Within HSE06-D3(BJ)//r2SCAN+rVV10, gaseous AlFCl2 (remark: only r2SCAN+rVV10 has a lab check's verdict) is found to have an energy of dimerization per dimer, negative for a bound dimer of -1.98 eV.
Within RPBE//r2SCAN+rVV10, gaseous Ga(NMe2)3 (remark: only r2SCAN+rVV10 has a lab check's verdict) is found to have an energy of dimerization per dimer, negative for a bound dimer of -0.44 eV.